{"formula": "CuGa4Mn2", "sg": "No. 139", "xc": "DFT (r2SCAN)", "mean Bader charge (Mn) [e]": 0.32, "mean Bader charge (Cu) [e]": -0.19, "mean Bader charge (Ga) [e]": -0.12}
{"formula": "RbGdMnSe3", "sg": "Cmcm", "xc": "r2SCAN+rVV10", "mean Bader charge (Rb) [e]": 0.82, "mean Bader charge (Gd) [e]": 1.85, "mean Bader charge (Mn) [e]": 1.02, "mean Bader charge (Se) [e]": -1.23}